Simulation summary

We ran r²SCAN on intermetallic SrPd<sub>2</sub>In<sub>3</sub> [Cmcm] and found that its V/N is 22.9 Å³/atom.
When Nb3AuZn [P213] is calculated with r²SCAN, the V/N is 16.9 Å³/atom.
We ran r²SCAN on intermetallic TiNbMo<sub>6</sub> [P4/mmm] and found that its V/N is 15.8 Å³/atom.
When Cs1 Ir1 O8 S2 [C2/m] is calculated with r²SCAN, the V/N is 15.1 Å³/atom.